First-principles data

With r2SCAN, we obtain for LaGeAsO6 (space group P312) a theoretical density of 5.74 g/cm³, a signed distance to the hull of all other phases (positive above) of 47 meV/atom and an atomization energy per atom of 5.38 eV/atom.